Task: estimate the LDA result for tetragonal MoSrBaO4 (I4mm, tetragonal).
Answer: electronic DOS in a window of about ±0.4 eV centered on the Fermi energy 0.363 states/eV per atom

Task: estimate the r²SCAN result for monoclinic Ni3Cu2Al5 (C2/m, monoclinic).
Answer: electronic DOS in a window of about ±0.4 eV centered on the Fermi energy 0.327 states/eV per atom

Task: estimate the GGA-PBEsol result for Ga incorporated on the Zn sublattice (Ga_Zn) (site 3 of 3) in trigonal Zn5Pd5YLa (P3m1, trigonal) (1 in 15).
Answer: electronic DOS in a window of about ±0.4 eV centered on the Fermi energy 0.430 states/eV per atom

Task: estimate the GGA-PBE result for F incorporated on the O sublattice (F_O) (site 7 of 8) in monoclinic Ti2WNbO8 (Pm, monoclinic) (12.5% F).
Answer: electronic DOS in a window of about ±0.4 eV centered on the Fermi energy 0.522 states/eV per atom

Task: estimate the GGA-PBE result for In incorporated on the Ge sublattice (In_Ge) (next to 1 Ge and 3 Sn) in trigonal SnGeSi (P3m1, trigonal) (1 in 8).
Answer: electronic DOS in a window of about ±0.4 eV centered on the Fermi energy 0.123 states/eV per atom

Q: What does GGA-PBEsol give for Al2Cu (P-3m1) (under +2% of biaxial strain in the (0001) plane ({111} on the underlying cubic axes)) (remark: doubtful)?
A: The electronic DOS in a window of about ±0.4 eV centered on the Fermi energy is 0.302 states/eV per atom.

Task: estimate the GGA-PBE result for hcp Ru (P63/mmc).
Answer: electronic DOS in a window of about ±0.4 eV centered on the Fermi energy 0.820 states/eV per atom

Q: What does GGA-PBE give for OsFeSb3As (Pm)?
A: The electronic DOS in a window of about ±0.4 eV centered on the Fermi energy is 0.404 states/eV per atom.

Q: What does GGA-PBE give for Pt substituting for Pd in SrPd2As2 (P2/m) (1 in 12)?
A: The electronic DOS in a window of about ±0.4 eV centered on the Fermi energy is 0.416 states/eV per atom.

Task: estimate the GGA-PBE result for a neutral Al-on-Ir antisite in Ru2IrCuAl4 (Pmmm) (32-atom cell).
Answer: electronic DOS in a window of about ±0.4 eV centered on the Fermi energy 0.324 states/eV per atom

Q: What does GGA-PBE give for the (11-20) face of alpha-NiS (P6_3/mmc, hexagonal) (6.8 Å film)?
A: The electronic DOS in a window of about ±0.4 eV centered on the Fermi energy is 1.095 states/eV per atom.

Q: What does RPBE give for Nb2CN (C2/m)?
A: The electronic DOS in a window of about ±0.4 eV centered on the Fermi energy is 0.375 states/eV per atom.

Q: What does PBE+D3(BJ) give for a neutral As vacancy in BeGePAs (R3m) (28-atom cell)?
A: The electronic DOS in a window of about ±0.4 eV centered on the Fermi energy is 0.137 states/eV per atom.

Q: What does LDA give for hexagonal VMoS2Se2 (P-6m2, hexagonal)?
A: The electronic DOS in a window of about ±0.4 eV centered on the Fermi energy is 0.459 states/eV per atom and the maximum spin magnetic moment on a single atom is 0.008 Bohr magnetons.

Task: estimate the GGA-PBEsol result for Ta incorporated on the Th sublattice (Ta_Th) in hexagonal Ga2Th (P6/mmm, hexagonal) (1 in 8) (remark: doubtful).
Answer: electronic DOS in a window of about ±0.4 eV centered on the Fermi energy 0.401 states/eV per atom

Task: estimate the GGA-PBEsol result for Pt on a lattice site (Pt_Pd) in Pd (1 in 27) (remark: doubtful).
Answer: electronic DOS in a window of about ±0.4 eV centered on the Fermi energy 1.571 states/eV per atom

Q: What does GGA-PBEsol give for a neutral Au monovacancy (V_Au) in tetragonal SnAuCu (I4/mmm, tetragonal) (30-atom cell)?
A: The electronic DOS in a window of about ±0.4 eV centered on the Fermi energy is 0.320 states/eV per atom.

Task: estimate the GGA-PBEsol result for tetragonal CSi3 (P-4m2, tetragonal).
Answer: electronic DOS in a window of about ±0.4 eV centered on the Fermi energy 0.151 states/eV per atom

Q: What does WC give for Ru incorporated on the Fe sublattice (Ru_Fe) (next to 4 Fe and 8 Pt) in tetragonal Ni3Pt2Fe5 (P4/mmm, tetragonal) (20% Ru)?
A: The electronic DOS in a window of about ±0.4 eV centered on the Fermi energy is 0.944 states/eV per atom, the spin polarization near the Fermi level is -38.60 %, the total spin magnetic moment of the cell is 13.15 Bohr magnetons and the maximum spin magnetic moment on a single atom is 2.736 Bohr magnetons.

Task: estimate the GGA-PBEsol result for Sr incorporated on the Ba sublattice (Sr_Ba) in orthorhombic TaZrBa2O6 (Cmmm, orthorhombic) (1 in 6).
Answer: electronic DOS in a window of about ±0.4 eV centered on the Fermi energy 0.188 states/eV per atom

Task: estimate the GGA-PBEsol result for L12 Co3Nb.
Answer: electronic DOS in a window of about ±0.4 eV centered on the Fermi energy 1.052 states/eV per atom

Q: What does GGA-PBEsol give for tetragonal Al4CuPt (P4/mmm, tetragonal)?
A: The electronic DOS in a window of about ±0.4 eV centered on the Fermi energy is 0.346 states/eV per atom.

Q: What does r2SCAN+D3(BJ) give for alpha-SnO (P4/nmm, tetragonal)?
A: The electronic DOS in a window of about ±0.4 eV centered on the Fermi energy is 0.034 states/eV per atom.

Q: What does GGA-PBEsol give for Al incorporated on the Si sublattice (Al_Si) (site 1 of 2) in trigonal TaSiC2 (P3m1, trigonal) (1 in 8)?
A: The electronic DOS in a window of about ±0.4 eV centered on the Fermi energy is 0.223 states/eV per atom.

Q: What does r2SCAN+rVV10 give for cubic Ag3Co (Pm-3m, cubic) (remark: doubtful)?
A: The electronic DOS in a window of about ±0.4 eV centered on the Fermi energy is 0.350 states/eV per atom and the spin polarization near the Fermi level is -20.37 %.

Task: estimate the r²SCAN result for orthorhombic Ni4CoLa (Cmmm, orthorhombic).
Answer: electronic DOS in a window of about ±0.4 eV centered on the Fermi energy 0.809 states/eV per atom, spin polarization near the Fermi level -60.65 % and maximum spin magnetic moment on a single atom 1.781 Bohr magnetons

Task: estimate the r²SCAN result for neutral Cu on the Ru site (Cu_Ru) (site 5 of 5) in monoclinic Cu2Ru5NbTa6 (Pm, monoclinic) (28-atom cell).
Answer: electronic DOS in a window of about ±0.4 eV centered on the Fermi energy 0.610 states/eV per atom

Q: What does GGA-PBEsol give for P incorporated on the C sublattice (P_C) in tetragonal NbC (I4/mmm, tetragonal) (under +1.6% of biaxial strain in the (001) plane, 1 in 16)?
A: The electronic DOS in a window of about ±0.4 eV centered on the Fermi energy is 0.349 states/eV per atom.

Q: What does r²SCAN give for D019 Ir3W (P6_3/mmc, hexagonal)?
A: The electronic DOS in a window of about ±0.4 eV centered on the Fermi energy is 0.544 states/eV per atom.

Q: What does GGA-PBE give for monoclinic AlTiSi (Pm, monoclinic)?
A: The electronic DOS in a window of about ±0.4 eV centered on the Fermi energy is 0.486 states/eV per atom.

Task: estimate the rSCAN result for Zr incorporated on the W sublattice (Zr_W) (next to 4 Ge and 6 Si) in orthorhombic WSiGe (Pmmn, orthorhombic) (25% Zr).
Answer: electronic DOS in a window of about ±0.4 eV centered on the Fermi energy 0.233 states/eV per atom

Q: What does GGA-PBE give for Bi incorporated on the Se sublattice (Bi_Se) in trigonal PtSeTe (P3m1, trigonal) (1 in 9) (remark: doubtful: the average over energy may be far from the value at the Fermi level itself, and can even change the other way)?
A: The electronic DOS in a window of about ±0.4 eV centered on the Fermi energy is 0.329 states/eV per atom.